With RPBE on r2SCAN+rVV10 geometries, we obtain for one Zn atom on free-standing monolayer 1H-MoS2 with a 21.8° tilt boundary of pentagons and heptagons, with S-S bonds (remark: not checked against measurements; the saddle is unconfirmed) an E_b for penetration through the sheet, from the most stable site of 0.67 eV.

With HSE06 on r2SCAN geometries (VASP), we obtain for Sn_In at the ISF on the (111) plane in indium monoarsenide (F-43m) (charge state +1) (remark: not checked against measurements; uncertain by about 0.005 eV from the potential step across the fault) a dopant segregation energy at the site closest to the fault plane, taken from the side of the polar fault with the lower dopant energy, negative values meaning segregation is favored of 0.015 eV and a dopant segregation energy at the most favorable site near the fault, taken from the side of the polar fault with the lower dopant energy, negative values meaning segregation is favored of -0.001 eV.

With rev-vdW-DF2, we obtain for an ordered monolayer of the amine C18H39N (R-NH2 → RNH2*, R = octadecyl) on bare Cu(111) (5.21 molecules per nm², 2 per cell) (remark: this kind of calculation missed its lab check; such changes were mostly too negative) a work function change upon coating of -2.97 eV.

Calculations on the gas-phase dissociation EtCHO → CH2CHO + CH3 (parent molecule: propanal) with CCSD(T)//ωB97X-D3(BJ) (remark: not checked against measurements) yield a bond dissociation energy at 0 K of 3.54 eV.

With PBE0-D3(BJ), we obtain for the gas-phase reaction GaCl2(Me-amd) → GaCl(Me-amd) + Cl (Me-amd: N,N'-dimethylacetamidinato) a Ga-L bond length in the reactant (L = leaving ligand, bound through Cl) of 2.142 Å, a total Wiberg-Mayer bond index to the leaving ligand of 0.92, a relaxed force constant of the dissociating bond of 229 N/m, a net Bader charge on the leaving group in the reactant of -0.62 e and a D_e to unrelaxed fragments of 445 kJ mol⁻¹.

Calculations on missing oxygen atom in amorphous In-Ga-Zn oxide with In, Ga and Zn in the atomic ratio 4:1:1 (Fermi level at the conduction band edge, relative to ½O₂) with HSE06 hybrid DFT (remark: a learned potential made the glass; not checked against measurements; some of its traps are shallow in r2SCAN, and may ionise in a larger cell) yield a root-mean-square deviation of the formation energy from its site average, charge 0 of 0.28 eV.

Calculations on the reaction O-H* + Mo(NMe2)4 → O-Mo(NMe2)3* + HNMe2 (Mo(NMe2)4 = tetrakis(dimethylamido)molybdenum) on amorphous Al₂O₃ with 7.2 OH per 100 Å² of surface (simulation cell cross-section 1.11 nm²) with HSE06-D3(BJ)//r2SCAN+rVV10 (remark: r2SCAN+rVV10 missed its lab check on barriers; a lower path may exist; a structure isn't fully relaxed; one patch of a glass that a learned potential made; the slab has a lower form) yield a transition-state energy relative to the separated reactants of -1.02 eV.

With r2SCAN+rVV10, we obtain for a molybdenum adatom on iridium (111) a shortest distance to an Ir atom at the most stable adsorption site of 2.35 Å, a vertical distance above the outermost atom of the clean surface, at the minimum-energy site of 1.74 Å, a Bader charge in the most favourable adsorption site of 0.83 e, an adatom local spin magnetic moment, magnitude, by Hirshfeld analysis at the energetically most favourable site of 0.00 μB and an energy cost of moving from the fcc to the hcp hollow of -0.222 eV.

Calculations on the tetragonal polymorph of HfO₂ (P42/nmc) (in-plane lattice fixed to the polar phase's (001) plane at 0% biaxial strain, most stable orientation of this phase) with r2SCAN meta-GGA (remark: not checked against measurements) yield a calculated VBM–CBM gap of 5.26 eV.

With PBEsol on rescaled r2SCAN geometries, we obtain for a free-standing 1.02 nm diameter [110] nanowire of NiSi2 (Fm-3m) (24 atoms per repeat, as Ni8Si16, 300 K, current along the wire) (remark: not checked against measurements) a ballistic conductance G with a rigid -0.2 eV shift of the Fermi level of 6.10 G₀, a ballistic conductance G with a rigid -0.1 eV shift of the Fermi level of 5.98 G₀, a ballistic conductance G with a rigid +0.1 eV shift of the Fermi level of 6.74 G₀ and a ballistic conductance G with a rigid +0.2 eV shift of the Fermi level of 7.00 G₀.

With r2SCAN+rVV10, we obtain for P21/c Hf₀.₅Zr₀.₅O₂ co-doped with 6.25% La on the cation sublattice and 3.12% F on the anion sublattice (relaxed lattice parameters and positions (zero stress), one Hf₁₅Zr₁₅La₂O₆₂F₂ SQS, no configurational averaging) an effective number of nearest neighbors of O of 3.4, a mean bond length at O sites of 2.142 Å, an effective number of nearest neighbors of F of 2.7 and a mean bond length at F sites of 2.222 Å.

With DFT-LDA, we obtain for lanthanum-doped wurtzite Al₀.₆₇Sc₀.₃₃N (16.7% of cation sites) (stress-free, Al₂₄Sc₁₆La₈N₄₈ SQS supercell, one configuration, monodomain) (remark: the same calculation in r2SCAN+rVV10 missed its lab check) a piezoelectric modulus d33 of 28.4 pm/V, a piezoelectric modulus d31 of -12.3 pm/V, a piezoelectric modulus d15 of -7.9 pm/V and a film piezoelectric modulus d33,f under substrate clamping, along c of 12.63 pm/V.

With r2SCAN+rVV10//rev-vdW-DF2, we obtain for the bond-breaking step that turns adsorbed CH₃NH₂ into adsorbed CH₂NH₂ plus hydrogen adatom on Al/Co-terminated CoAl(110) (remark: the same calculation in rev-vdW-DF2 missed its lab check; the slab's lower magnetic state isn't used) an activation energy (E_a) relative to the adsorbed reactant state of 0.73 eV and a TS energy vs. gas-phase reactant of -0.56 eV.

Calculations on an O atom (bonded to 2 Hf at 2.13 to 2.18 Å and 2 Zr at 2.25 to 2.30 Å; 4.1 Å into the orthorhombic Hf0.5Zr0.5O2 from the electrode's outer plane that the polarization points towards) in a stack of orthorhombic Hf₀.₅Zr₀.₅O₂ sandwiched between W(001) electrodes with 6.0 additional O atoms/nm² with LAK ΔSCF on r2SCAN geometries (remark: atoms' shifts narrowly missed their lab check; one small model of the interface; the stack has a lower, rebuilt form; the oxide's binding energies are probably too high) yield an O 1s BE (vs. E_F, calibrated to one measured line) of 530.62 eV.

Calculations on the polar Pca2₁ phase of Hf₀.₅Zr₀.₅O₂ with 6.25 cat.% Sc and compensating vacancies on 1.56% of O sites ((001)-oriented film at -1% epitaxial strain, biaxial, one Hf₁₅Zr₁₅Sc₂O₆₃ special quasirandom structure, uniform switching in which polar layers become spacers and vice versa) with r2SCAN+rVV10 yield an average anion displacement relative to the cations of 0.553 Å and a path-averaged dynamical charge of the anion of -2.00 e.

With transition-state theory on r2SCAN+rVV10 (no better than guessing on published processes), we obtain for the initial uptake of MoO2Cl2 after the inhibitor pyridine (100 Pa; a full layer wherever it stays) on clean TiN(100) vs. a-HfO₂ with 6.7 OH/nm² (precursor partial pressure 10 Pa) (remark: this method missed its lab check on sticking probabilities; first steps on ideal surfaces, not a film's selectivity; one patch of a glass that a learned potential made; this approach missed its lab check on selectivity; uptake on TiN(100) is rough) a log10 of the uptake rate ratio, TiN(100) versus HfO₂, 250 °C of -0.6.

Calculations on the gas-phase reaction Ni(C2Me2)(CO)3 → Ni(C2Me2)(CO)2 + CO (C2Me2: 2-butyne) with a collision-limit estimate on PBE0-D3(BJ) (remark: not checked against measurements; at the collision or kT/h limit) yield a log10 of an upper bound on the high-pressure rate constant in s⁻¹ at 400 °C of 13.1.

With HSE06 on r2SCAN+rVV10 geometries, we obtain for an 8-layer MoS₂ nanosheet with atomic planes ordered AbA BcB CaC AbA BcB CaC AbA BcB from bottom to top (stacking notation starts at the bottom, capitals mark anions) (remark: not checked against measurements) an avg. ESP at layer 8 atoms minus avg. ESP at layer 7 atoms (bottom-up numbering) of -57.8 mV.

With RPBE//rev-vdW-DF2, we obtain for the reaction H2O* → OH* + H* on Mo(110) precovered with 10.7 F per nm² (1.12 nm² cell) (remark: the layer has a lower arrangement that the search missed; the barrier may be too high, as the path starts above the reactants' lowest state) an activation energy (E_a) relative to the adsorbed reactant state of 1.02 eV, a reverse reaction barrier with respect to separately adsorbed products of 1.89 eV and a change in transition-state energy from the clean surface, with both energies relative to the gas of 0.35 eV.

Calculations on Feᵢ in alpha-quartz silicon(IV) oxide (μ_tot(q = +2) = 4 μB, μ_tot(q = +1) = 3 μB) with HISS (remark: such values missed their lab check) yield a relaxation energy in charge state +2, from the equilibrium geometry of charge state +1 of 1.08 eV and a relaxation energy in charge state +1, from the equilibrium geometry of charge state +2 of 1.26 eV.

Calculations on HfCl4 adsorbed on a full inhibitor layer of HCOOH (bound by HCOOH + NH2* → CHO2* + NH3; 4.3 per nm²) on a-Si₃N₄ with 4.3 NH₂/nm² and 4.3 NH/nm² (simulation cell cross-section 1.16 nm²) with transition-state theory on HSE06-D3(BJ)//r2SCAN+rVV10 (remark: not checked against measurements; one patch of a glass that a learned potential made; the slab has a lower form; with estimated vibrations) yield an activation energy of non-dissociative desorption at 250 °C (Arrhenius) of 1.68 eV, a common logarithm of k_des in s⁻¹ for the molecularly adsorbed species leaving intact at 150 °C of -2.9, a common logarithm of k_des in s⁻¹ for the molecularly adsorbed species leaving intact at 250 °C of 0.9 and a common logarithm of k_des in s⁻¹ for the molecularly adsorbed species leaving intact at 350 °C of 3.5.

Calculations on Ga_Ge at the ESF on the (111) plane in germanium (Fd-3m) (0 charge state, dopant plus its carrier as at high doping levels, with respect to its bulk site) with r2SCAN (VASP) (remark: not checked against measurements) yield a site energy at 1.2 Å from the fault center (cubic stacking) of -0.012 eV, a segregation energy in a hexagonally stacked layer 2.0 Å from the fault centre of -0.014 eV, a segregation energy in a hexagonally stacked layer 4.5 Å from the fault centre of -0.008 eV, a site energy at 5.3 Å from the fault center (cubic stacking) of -0.003 eV and a site energy at 8.6 Å from the fault center (cubic stacking) of -0.003 eV.

With ωB97M-V/SMD//B3LYP-D4 with no outer waters and a literature proton hydration energy, we obtain for H⁺ release from [Fe(C₂HO₄)(H₂O)₅]²⁺ yielding [Fe(C₂O₄)(H₂O)₄]⁺ + H₂O in water (ligand, in any protonation state: oxalate) (remark: this method missed its lab check; the method's mean absolute error on like measurements is 4.1 log units) an acid dissociation exponent at 25 °C of -11.7 and a standard Gibbs free energy of reaction at 25 °C of -66.8 kJ mol⁻¹.

With rev-vdW-DF2, we obtain for the reaction SiBr3* → SiBr2* + Br* on Si-terminated C54-TiSi2(111) a breaking Si-Br bond distance at the TS of 3.05 Å, an abs(ν_imag) at the TS, rigid slab of 34 cm-1, a transition-state net Bader charge of the adsorbate of -0.74 e and a zero-point vibrational energy correction to the forward reaction barrier of -0.01 eV.

With RPBE//rev-vdW-DF2, we obtain for the reaction Ru(acac)2(CO)2* → Ru(acac)2(CO)* + CO* on Ru(0001) precovered with 5.0 H per nm² (1.59 nm² cell, acac: acetylacetonate) (remark: the search may have missed a lower arrangement of the layer; the reactant is unbound in this method, so this means little) an activation energy (E_a) relative to the adsorbed reactant state of 0.11 eV.

With r2SCAN meta-GGA, we obtain for an O atom (bonded to 2 In and 1 Zn; 3.57 Å from the defect) at interstitial H (charge -1; as H on metal; nearest metals In at 1.8 Å, Ga at 3.0 Å, Ga at 3.0 Å, In at 3.0 Å and Zn at 3.1 Å) in amorphous InGaZnO4 of low density (4.75 g/cm³) (remark: not checked against measurements; a learned potential made the glass; usually not the lowest form at this charge; without the cell's charged background, about 0.2 eV higher per unit of positive charge; with the core hole its sign may differ) an initial-state O 1s core-level binding energy shift relative to the O average in the defect-free film of -0.97 eV and a change in the atom's initial-state O 1s binding energy on introducing the defect of 0.00 eV.

Calculations on the gas-phase reaction Ru(CO)4(CNMe) → Ru(CO)4 + CNMe (CNMe: methyl isocyanide) with a collision-limit estimate on CCSD(T)//PBE0-D3(BJ) (remark: not checked against measurements) yield a log10 of an upper bound on the high-pressure rate constant in s⁻¹ at 200 °C of 0.8, a log10 of an upper bound on the high-pressure rate constant in s⁻¹ at 300 °C of 3.8 and a log10 of an upper bound on the high-pressure rate constant in s⁻¹ at 400 °C of 5.9.

With ωB97M-V//ωB97X-D3(BJ), we obtain for the electron-impact fragmentation of TiI₂ gas into the cation TiI⁺ and the atomic anion I⁻ (remark: not checked against measurements) a 0 K thermochemical threshold energy of 7.42 eV.

With PBE0-D3(BJ)/SMD//B3LYP-D4, we obtain for the aqueous cleavage of the Hf-O bond of Hf(OH)3-OTi(OH)3 (a cluster model of doped or mixed HfO2) by HF (pathway with the entering group first bound to the metal, at 1 M etchant with 3 more explicit waters) (remark: this method missed its lab check; the metal has fewer neighbors than in many solids, so may react far more easily than its film; the metal may hold too few waters; ωB97M-V's barriers on metals are below measured ones; forms with a further bridge, which can be much lower, were left out) a free energy of activation ΔG_act (25 °C, max. rise from reactants or any prior minimum) of 63.6 kJ mol⁻¹ and a base-10 logarithm of the per-bond Eyring rate in s⁻¹ at 25 °C and an etchant concentration of 1 mol L⁻¹ of 1.6.

Calculations on octafluorocyclobutane adsorbed on bare rutile SnO2(110) (coverage 0.78 × 10¹⁴ cm⁻², molecular state) with r2SCAN+rVV10 yield a length of the shortest adsorbate-to-surface F-Sn bond of 2.57 Å and a largest Δr(C–F) upon adsorption of 0.032 Å.

With r2SCAN molecular dynamics, we obtain for the recoil ejection of SiCl from the surface of Cl-terminated Si₀.₅Ge₀.₅(100)-(2×1) (one Cl per dimer atom) (SiCl with 3 Si-Ge bonds to the surface given 7.69 eV of translational energy straight out along the normal, its Si starting 2.03 Å under the highest atom, single run in a 1.22 nm² cell at 0 K) a sum of the sphere-projected local magnetic moments on the SiCl at 12.38 fs of 0.00 μB, a sum of the sphere-projected local magnetic moments on the SiCl at 24.25 fs of 0.00 μB, a sum of the sphere-projected local magnetic moments on the SiCl at 37.85 fs of 0.21 μB, a sum of the sphere-projected local magnetic moments on the SiCl at 54.86 fs of 0.11 μB, a sum of the sphere-projected local magnetic moments on the SiCl at 74.87 fs of 0.09 μB and a sum of the sphere-projected local magnetic moments on the SiCl at 98.87 fs of 0.13 μB.

Calculations on scission of surface-bound Co(CO)₃(NO) into surface-bound Co(CO)₃ and NO on Co(0001) with harmonic transition-state theory on RPBE//rev-vdW-DF2 (remark: a ligand is bound by another atom than usual; it probably has a faster way to split) yield a log10 of the forward rate constant in s⁻¹ at 200 °C of 12.2, a log10 of the forward rate constant in s⁻¹ at 300 °C of 12.4, a log10 of the forward rate constant in s⁻¹ at 400 °C of 12.6 and a log₁₀(k_−1/s⁻¹), reverse step, per site with θ = 1 for each reacting adsorbate, T = 300 °C of 8.7.